With MS-PBEl, we obtain for tantalum replacing titanium (Ta_Ti) in RhTi2 (#139) (on 1 of 18 sublattice sites) (remark: doubtful: it includes the strain energy of another functional's geometry) a substitution energy of 0.4 eV.
Calculations on O substituting for F in Tl2GeF6 (Fm-3m) (1 in 24) with r²SCAN yield a substitution energy of 3.8 eV.
With HSE, we obtain for sulfur replacing phosphorus (S_P) (site 3 of 3) in B5P3AsSb (#160) (on 1 of 12 sublattice sites) (remark: doubtful: it includes the strain energy of another functional's geometry) a substitution energy of 2.0 eV.
Calculations on Pb substituting for In (site 1 of 8) in In4P3Sb (P1) (1 in 16) with MS1 (remark: doubtful: it includes the strain energy of another functional's geometry) yield a substitution energy of 1.3 eV.
With HSE, we obtain for potassium replacing calcium (K_Ca) (site 1 of 2) in AgRuCa2O6 (#146) (on 1 of 14 sublattice sites) (remark: doubtful: the run may have ended in a false, metastable or unconverged electronic or spin state) a substitution energy of 4.8 eV.
Calculations on bromine replacing oxygen (Br_O) in Fe2O3 (#167) (on 1 of 24 sublattice sites) with GGA-PBEsol (remark: doubtful) yield a substitution energy of 5.3 eV.
With PET-MAD-S 1.6 (machine-learned potential), we obtain for arsenic replacing sulfur (As_S) (4-fold site) in AgBS2 (#161) (on 1 of 12 sublattice sites) a substitution energy of 1.9 eV.
With HSE, we obtain for cadmium replacing silver (Cd_Ag) in AgY4La (#123) (on 1 of 4 sublattice sites) a substitution energy of -0.1 eV.
Calculations on manganese replacing niobium (Mn_Nb) in W2NbGe2Si4 (#42) (on 1 of 4 sublattice sites) with r²SCAN yield a substitution energy of 1.5 eV.
With HSE06+D3(BJ), we obtain for bromine replacing selenium (Br_Se) in Zr3S4Se2 (#164) (on 1 of 14 sublattice sites) (remark: doubtful: it includes the strain energy of another functional's geometry) a substitution energy of -0.2 eV.
With GGA-PBEsol, we obtain for selenium replacing oxygen (Se_O) (site 3 of 4) in VBa2O4 (#14) (on 1 of 16 sublattice sites) a substitution energy of 3.0 eV.
With HSE, we obtain for manganese replacing palladium (Mn_Pd) in B2 AlPd (#221) (on 1 of 16 sublattice sites) (remark: doubtful) a substitution energy of 3.3 eV.